1. K2S2O4ClF in Pm, -1% uniaxial strain along [100]: LDA (remark: doubtful: it relaxed to a cell whose proportions differ from the given one's by over 8%) hole effective mass (harmonic mean over directions) 0.470 m_e, strain energy Es 0.336 meV per atom, uniaxial tensile stress (negative in compression) -0.635 GPa
2. copper indium gallium oxide (Cu2InGaO4) in C2/m, at 2.5 GPa: AM05 (remark: doubtful) hole effective mass (harmonic mean over directions) 2.734 m_e
3. K6ZnSe4 in P63mc, at 1.5 GPa: PBE hole effective mass (harmonic mean over directions) 1.024 m_e
4. strontium lead tin fluoride (Sr2PbSnF8) in P4mm: PBE+D3(BJ) hole effective mass (harmonic mean over directions) 2.243 m_e
5. GaAl2BAs4 in P-42m, (001) biaxial strain, ε = +2.4%: r2SCAN+rVV10 hole effective mass (harmonic mean over directions) 0.181 m_e
6. copper lead oxide (Cu2PbO2) in C2/c: SCAN (remark: doubtful) hole effective mass (harmonic mean over directions) 1.721 m_e
7. W4S5Se3 in Pm: GFN1-xTB (tight binding) (remark: doubtful: it relaxed to a cell whose proportions differ from the given one's by over 8%) hole effective mass (harmonic mean over directions) 0.701 m_e
8. TeMoO6 in I4/m: PBEsol (remark: doubtful) hole effective mass (harmonic mean over directions) 1.697 m_e
9. MoWSe2Te2 in P-6m2: LDA (VWN) hole effective mass (harmonic mean over directions) 0.592 m_e
10. gallium aluminum arsenide (Ga2AlAs3) in Imm2, (001) biaxial strain, ε = -1%: revPBE hole effective mass (harmonic mean over directions) 0.149 m_e
11. Ba2ZrTiO6 in P4/mmm: optB88-vdW hole effective mass (harmonic mean over directions) 1.242 m_e
12. MgHg2STe2 in Imm2: TASK hole effective mass (harmonic mean over directions) 0.238 m_e
13. BiFe2AlO6 in R3, -0.8% biaxial strain in the (0001) plane: PBE hole effective mass (harmonic mean over directions) 1.607 m_e, max. atomic spin moment ms 3.514 Bohr magnetons, strain energy Es 1.565 meV per atom, mean in-plane normal stress in the tension-positive convention -2.464 GPa
14. germanium diselenide in Fdd2, (001) in-plane biaxial strain of +2.25%, no out-of-plane cell relaxation: r²SCAN (remark: doubtful) hole effective mass (harmonic mean over directions) 2.727 m_e
15. strontium stannate in P4/mbm, (001) biaxial strain, ε = -2.25%: PBEsol hole effective mass (harmonic mean over directions) 0.978 m_e
16. Ba3Zr2HfO9 in P-3m1: PBE (remark: doubtful) hole effective mass (harmonic mean over directions) 1.269 m_e